Computed values

| Compound | Functional | Remark | Static dielectric constant |
|---|---|---|---|
| amorphous Si–As–Te (10 at.% Si, 15 at.% As and 75 at.% Te) | r²SCAN+rVV10 | a learned potential made the glass | 31.1 |
| amorphous tin aluminum gallium oxide (Al/(Sn+Al+Ga) = 0.3, Ga/(Sn+Al+Ga) = 0.29) | DFT (r2SCAN) | a learned potential made the glass | 12.026 |
| amorphous Si26As21Se53 | DFT (r2SCAN) | a learned potential made the glass | 7.073 |
| amorphous Si40Al36La24 oxide | DFT (r2SCAN) | a learned potential made the glass | 11.006 |
| amorphous lanthanum silicon aluminum oxide (Si/(La+Si+Al) = 0.34, Al/(La+Si+Al) = 0.21) | DFT (r2SCAN) | a learned potential made the glass | 14.427 |
| amorphous Ge38Se34S28 | DFT (r2SCAN) | a learned potential made the glass | 9.635 |
| amorphous LaZrAlON (17.9 at.% La, 13 at.% Zr, 9.7 at.% Al, 43.4 at.% O and 16 at.% N) | DFT (r2SCAN) | a learned potential made the glass | 22.111 |
| amorphous La34Nb33Ti33 oxide | DFT (r2SCAN) | a learned potential made the glass | 24.991 |